When the band of the symmetric Ge-H stretch of GeH3 bonded to Ge (one mode per cell) at the reacting site before the step GeH3* → GeH* + H2(g) (at the two atoms of one dimer (Ge-GeH3 and Ge-H)) on otherwise H-covered Si(001)-2×1 (2.4 nm² cell) is calculated with rev-vdW-DF2 (remark: not checked against measurements), the absolute IR intensity A per cell (E-field perpendicular to the surface) is 36 km/mol. When the band of the torsion of OH bonded to Si (mixed with the Si-O stretch of OH bonded to Hf and Si; one mode per cell) at the reacting site before the step Hf-O-H* + SiH3(NiPr2) → Hf-O-SiH3* + HNiPr2 (earlier: HfCl4 binds at O-H and loses Cl as HCl, then H2O replaces the grafted group's Cl with OH, releasing HCl (three times)) on OH-terminated α-cristobalite SiO₂(101) with 4.9 single Si-OH groups per nm² (1.6 nm² supercell) is calculated with r2SCAN+rVV10 (remark: not checked against measurements), the absolute IR intensity A per cell (E-field perpendicular to the surface) is 3.0 km/mol.